Calculated properties

crystal  system  method  remark  change in work function on coating (the step in the vacuum level, with no band bending) [eV]
bare m-HfO$_{2}$($\bar{1}$11) surface  ordered monolayer of the thiol C4H10S (R-SH → RS* + H*, R = butyl, H* on a surface anion), 2.29 molecules/nm², 1 per cell  r2SCAN+rVV10 on rev-vdW-DF2 geometries  this kind of calculation missed its lab check; such changes were mostly too negative  -0.76